DFT results

Compound	Symmetry	Functional	Mass per unit volume [g/cc]	⟨dNN⟩ [angstrom]	Unit-cell parameter a [angstrom]	c lattice constant [angstrom]	Mean distance d_avg of the 11 nearest atoms from the Nb site [angstrom]
Nb3Sb2	R-3m	r2SCAN	8.103	2.874	5.850	21.67	2.943